IrPTe [Pbca] (temperature: 300 K) was studied in DFT-r2SCAN, where its median phonon MFP for thermal transport equals 120 nm, its median velocity of the phonons responsible for heat conduction equals 2.6 km/s and its median relaxation time of heat-carrying phonons equals 58 ps.
Within DFT-r2SCAN, La₃ONS₂ [C2/m] (temperature: 300 K) is found to have a median phonon MFP for thermal transport of 48 nm, a median velocity of the phonons responsible for heat conduction of 2.4 km/s and a median relaxation time of heat-carrying phonons of 18 ps.